First-principles data

r2SCAN+U+rVV10 run on Co5 Mg1 Ni1 O12 in P1 finished: electric field gradient Vzz at Mg = -0.84 ×10²¹ V/m², EFG asymmetry (Mg) = 0.03, abs(CQ) for Mg = 4.02 MHz, highest Mg NQR frequency = 1.21 MHz, electric field gradient Vzz at Ni = -1.78 ×10²¹ V/m², EFG asymmetry (Ni) = 0.05
r2SCAN+U+rVV10 run on Cl12 Fe1 Rb4 Sb1 in P4/mmm finished: electric field gradient Vzz at Rb = -1.64 ×10²¹ V/m², EFG asymmetry (Rb) = 0.27, abs(CQ) for Rb = 5.30 MHz, highest Rb NQR frequency = 2.68 MHz, electric field gradient Vzz at Fe = 0.59 ×10²¹ V/m², EFG asymmetry (Fe) = 0.00